Calculated properties

formula; space group; case; theory; remark; surface energy γ [J/m^2]
BiIr2Lu2; I4/mmm; (001) slab, a different cut; r2SCAN+rVV10; -; 1.27
PrIr3B2; P6/mmm; (10-11) surface; r2SCAN; -; 1.66
K3Sb; P63/mmc; (10-10) surface; r2SCAN+rVV10; may be polar; 0.45
Ti2RuPd; Fm-3m; (110) surface; r2SCAN+rVV10; -; 2.10
PtLi2As; F-43m; (110) slab; r2SCAN+rVV10; -; 0.81
BePt; P6_3/mmc; (0001) slab; PBE; -; 1.83
omeiite (OsAs2); -; (010) slab; r2SCAN+rVV10; -; 1.93
Ra2Pd2AuTl; Cm; (101) surface; r2SCAN; -; 0.45